Calculated properties

## AlInP2 [P-4m2], -3% [001] uniaxial strain
PBEsol results
lattice parameter along the a axis: 4.051 Å
c lattice constant: 5.495 Å
volumetric mass density: 3.752 g/cm^3
average nearest-neighbor distance: 2.414 Å
min. P–1NN distance: 2.379 Å
longest P bond length in the first coordination shell: 2.520 Å

## NaInW2O8 [P2/c], P2/c order with 100% unlike pairs
vdW-DF results
remark: doubtful: it includes the strain energy of another functional's geometry
energy relative to the P2/c ordering with 0% unlike pairs: 9.921 meV atom⁻¹